Within RPBE-D3//r2SCAN+rVV10, HCHO/a-SiO2 with 4.1 surface OH groups per nm² (coverage 0.69 per nm², reacted: its O on 1 Si, its C on 1 O, inserted into a surface bond, and in the surface 1 Si-O bond opened) (remark: the same calculation in r2SCAN+rVV10 missed its lab check; one small patch, and a learned potential made the glass; the surface is metastable, as it has a lower form; other products may be lower) is found to have a reactive adsorption energy from the gas (negative if exothermic) of -1.33 eV.